DFT results

O-site Cl dopant in a-In2O3, at an O site originally bonded to In at 2.10 Å, In at 2.18 Å, In at 2.21 Å, In at 2.22 Å; DD-PBE0 (remark: a learned potential made the glass; not checked against measurements; one site in one model; includes a lasting rearrangement of the glass); reaction energy for filling the oxygen vacancy with ½Cl2 (charge state +2 → +1, Fermi level at the CBM, negative if favorable): -1.20 eV